Crystal & Space group & Functional & L* (CIELAB colour) & CIE 1976 a* coordinate & b* coordinate in CIELAB colour space & Colour coordinate C* (CIELAB) \\
\hline
intermetallic MgCuIn2 & P4mm & r²SCAN & 95 & 0.00 & 1 & 1 \\
Zr2Ir4GaSi3 & P-4m2 & r²SCAN & 74 & 0.00 & -2 & 2 \\
zirconium aluminum silicide Zr2AlSi & Pmmn & r²SCAN & 75 & -1 & 3 & 3 \\
intermetallic MnCuAuGa & F-43m & r²SCAN & 74 & 8 & 3 & 9 \\